calcium ferrite-type MgAl2O4: theory against experiment

Bulk modulus: calculated: DFT-r2SCAN 216 GPa | expt.: 213 GPa (calcium ferrite type, equation-of-state fit, K' fixed to 4)